DFT results

Within r2SCAN+rVV10, the reaction N-AlMe2* + NH3 → N-AlMe(NH2)* + CH4 (co-reactant's ligand exchange; following N-H* + AlMe3 → N-AlMe2* + CH4; the grafted Al is bonded to one N and two NH2 of the surface) on NH2/NH-terminated β-Si3N4(0001) (6.0 NH2 nm⁻², 6.0 NH nm⁻²) (1.50 nm² cell) is found to have a Bader charge of the reacting Al atom at the transition state of 2.45 e, a Bader charge of the reacting C atom at the transition state of -0.48 e, a Bader charge of the reacting N atom at the transition state of -1.33 e and a Bader charge of the reacting H atom at the transition state of 0.47 e.
antipolar orthorhombic (Pbca) HfO2 with Al on 12.5% of the cation sites, Ti on 6.25% of the cation sites and compensating vacancies on 3.12% of the O sites (stress-free, one quasi-random Hf26Al4Ti2O62 cell) was studied in r2SCAN+rVV10 (remark: not checked against measurements; the polar phase is strongly distorted), where its energy relative to the polar Pca21 phase equals 10.4 meV per formula unit.
The reaction O-H* + Ru(acac)3 → O-Ru(acac)2* + Hacac (Ru(acac)3 = tris(acetylacetonato)ruthenium) at a full inhibitor layer of (dimethylamino)trimethylsilane (bound by SiMe3(NMe2) + H* → SiC3H9* + C2H7N; 0.7 per nm²) on methylated amorphous SiO2 with 2.8 Si-CH3/nm² and 1.4 OH/nm² (model of SiOCH) (1.45 nm² cell) was studied in r2SCAN+rVV10 (remark: an unconfirmed saddle; one patch of a glass that a learned potential made; the slab may have a lower form), where its Bader charge of the reacting H atom at the transition state equals 0.66 e and its Bader charge of the reacting Ru atom at the transition state equals 1.70 e.
The reaction Cl* + SiMe3* → SiMe3Cl (ligand's removal by a reducing agent's fragment; following SiMe3Cl → SiMe3* + Cl*; the grafted Si is bonded to three Ru of the surface) on unpassivated Ru(0001) surface (1.01 nm² cell) was studied in r2SCAN+rVV10 (remark: not checked against measurements; a higher saddle may lie on the way; a lower path may exist), where its activation barrier equals 2.08 eV, its reverse barrier (from the adsorbed products) equals 0.62 eV and its overall barrier (largest rise from any state to a later one, desorption included) equals 2.32 eV.